Computed values

Compound, Symmetry, Method, Result
Ge-fresnoite (Ba2TiGe2O8), P4bm, r2SCAN, NN Ti–O separation 1.69 Å; NN Ge–O separation 1.71 Å; NN Ba–O separation 2.72 Å
CaTa2O6, C2/m, r2SCAN, NN Ta–O separation 1.82 Å; NN Ca–O separation 2.35 Å
FrLuMo2O8, P-3m1, r2SCAN+U, NN Mo–O separation 1.72 Å; NN Lu–O separation 2.19 Å; NN Fr–O separation 3.37 Å
Ca4Hf4O11, Pm, r2SCAN, NN Hf–O separation 2.06 Å; NN Ca–O separation 2.32 Å